Computed values

Formula & Space group & Method & Remark & Result \\
\hline
Ti$_3$TaSe$_8$ & R$\bar{3}$m, rhombohedral & r2SCAN+rVV10 & - & calculated layer band gap 0.00 eV \\
NaTiI$_4$ & P2/m, monoclinic & HSE06 & - & calculated layer band gap 2.48 eV \\
FeTa$_2$S$_5$ & Cmcm, orthorhombic & HSE06 & - & calculated layer band gap 0.00 eV \\
Ga$_2$Te$_5$ & Cc, monoclinic & HSE06 & - & calculated layer band gap 1.53 eV \\
MnTaSe$_4$ & C2/m, monoclinic & r2SCAN+rVV10 & - & calculated layer band gap 0.00 eV \\
CaHg2Cl6 & P-1 & HSE06 & - & calculated layer band gap 4.48 eV \\
SnSiO$_3$ & R$\bar{3}$, rhombohedral & HSE06 & - & calculated layer band gap 4.68 eV \\
SmSI & R-3m & HSE06 & 4f levels left out & calculated layer band gap 3.54 eV \\
PaCl$_3$ & Cmcm, orthorhombic & HSE06 & - & calculated layer band gap 1.61 eV \\
BiCuF$_6$ & C2/m, monoclinic & HSE06 & - & calculated layer band gap 2.19 eV \\
C9H6EuN3O7 & P-1, #2 & HSE06 & - & calculated layer band gap 1.62 eV \\
C12H12O6P2Pb & C2/c & HSE06 & - & calculated layer band gap 5.38 eV \\
MgCd$_3$Br$_8$ & R$\bar{3}$m, rhombohedral & r2SCAN+rVV10 & - & calculated layer band gap 4.07 eV; calculated layer least direct gap 4.08 eV \\
CaIF & P4/nmm, tetragonal & HSE06 & - & calculated layer band gap 5.33 eV \\
AuSbO$_4$ & Cmmm, orthorhombic & HSE06 & - & calculated layer band gap 2.69 eV \\
Ti$_2$TeSe$_6$ & C2/m, monoclinic & HSE06 & - & calculated layer band gap 0.71 eV \\
PdSe$_2$Cl$_2$ & C2/m, monoclinic & HSE06 & - & calculated layer band gap 0.58 eV \\
NbSe$_2$Br$_2$ & P$\bar{1}$, triclinic & HSE06 & - & calculated layer band gap 2.09 eV \\
AsP & P2$_1$/m, monoclinic & HSE06 & - & calculated layer band gap 2.16 eV \\
MoSe2 & P-6m2 & r2SCAN+rVV10 & - & calculated layer band gap 1.57 eV \\
MnS2 & P21/m & HSE06 & - & calculated layer band gap 0.97 eV \\
Ag$_2$MnP$_2$S$_6$ & C2/c, monoclinic & HSE06 & - & calculated layer band gap 3.29 eV \\
CeAs$_2$O$_6$F$_2$ & P$\bar{3}$m1, trigonal & HSE06 & - & calculated layer band gap 3.70 eV \\
VTeS & P3m1, trigonal & r2SCAN+rVV10 & - & calculated layer band gap 0.00 eV \\